DFT results

TASK gives Br4 Cl2 Pd1 Rb2 (I4/mmm, no. 139) (remark: doubtful) a hole mass (harmonic mean over directions) of 1.312 m_e.

GGA-PBEsol gives Rb2KCu3P2 (R-3m) a hole mass (harmonic mean over directions) of 1.100 m_e, a shear modulus (Hill average) of 9.50 GPa, a Young's modulus (Hill average) of 25.54 GPa, an elastic constant C11 of 43.32 GPa, an elastic constant C12 of 12.85 GPa and an elastic constant C13 of 21.26 GPa.

OFR2 gives Ac2 H4 S2 Sr1 (I4/mmm, no. 139) a hole mass (harmonic mean over directions) of 0.496 m_e.

TM predicts that Cu1 Fr1 O2 (Cmcm, no. 63) (remark: doubtful) has a hole mass (harmonic mean over directions) of 3.776 m_e.

MVS predicts that Sr2Y2Cu2SeSTe4 (Amm2) has a hole mass (harmonic mean over directions) of 0.457 m_e.

rVV10 gives a free-standing 2D crystal of In1 Sb1 Se1 (Pm, no. 6) (1L) a hole mass (harmonic mean over directions) of 3.586 m_e.

optPBE-vdW predicts that NiC4N2H8O4 (C2/m) has a hole mass (harmonic mean over directions) of 1.529 m_e and a largest spin moment on one atom of 1.560 μB.

r²SCAN gives ordered Mg<sub>0.5</sub>Hg<sub>0.5</sub>O (C2/c, no. 15) (remark: doubtful) a hole mass (harmonic mean over directions) of 1.099 m_e.

r²SCAN+SOC gives Al1 Cs1 H2 (Cmcm, no. 63) a hole mass (harmonic mean over directions) of 0.306 m_e.

TASK predicts that La1 Mn1 O6 Sb1 (P312, no. 149) has a hole mass (harmonic mean over directions) of 2.712 m_e and a largest spin moment on one atom of 3.071 μB.

GGA-PBEsol gives Ca2 H4 Pd1 (I4/mmm, no. 139) a hole mass (harmonic mean over directions) of 0.891 m_e, a shear modulus (Hill average) of 33.12 GPa, a Young's modulus (Hill average) of 82.24 GPa, an elastic constant C11 of 105.0 GPa and an elastic constant C12 of 22.24 GPa.

r²SCAN predicts that Be1 Cd3 Se2 Te2 (Cmm2, no. 35) (remark: doubtful) has a hole mass (harmonic mean over directions) of 0.576 m_e.